GGA-PBEsol predicts that Pd2Al [Pnma, No. 62] has a mean atomic volume of 14 Å^3/atom.

LDA predicts that C3Si [Pmma, No. 51] (+3% equibiaxial strain in (001)) has an E(ε) − E(0) of 26.75 meV atom⁻¹ and a ⟨σ∥⟩ (tension positive) of 17.17 GPa.

GGA-PBEsol gives InAl5As4P2 [P3m1, No. 156] an elastic-constant Debye temperature TD of 371.8 K and a hole effective mass (harmonic mean over directions) of 0.305 m_e.

LDA predicts that Ag3BiSe4 [Fmm2, No. 42] has a mean density of states in a window of roughly ±0.4 eV centred on EF of 0.601 states/eV per atom.

PET-OMAD-S (machine-learned potential) gives ordered Zn0.5Hg0.5S0.5Se0.5 [P2/m, No. 10] an arithmetic mean of the Voigt and Reuss shear moduli of 30.83 GPa, an E_VRH of 82.34 GPa, a Voigt-Reuss-Hill Poisson ratio ν_VRH of 0.336, a longitudinal sound velocity vl (polycrystalline) of 3.936 km s⁻¹, an isotropic aggregate VS of 1.958 km s⁻¹ and an elastic-constant Debye temperature TD of 243.2 K.

HSE gives Ba2CoKN [P4/mmm] (remark: without LO-TO splitting) a highest Γ-point phonon frequency of 552 cm-1.

GGA-PBEsol gives Eu2AuGe [Fm-3m, No. 225] (strained +0.75% in shear between [001] and [110]) an average distance from each atom to its closest neighbor of 3.144 Å, a shortest Eu nearest-neighbour distance of 3.144 Å and a longest Eu–X distance (X = first-shell neighbor) of 3.166 Å.

Vashishta (force field) predicts that SiO2 [P6322, No. 182] (uniaxial strain ∥ [1-100]: -2%) has an E(ε) − E(0) of 1.016 meV atom⁻¹ and a stress along the uniaxial loading direction (positive for tension) of -1.046 GPa.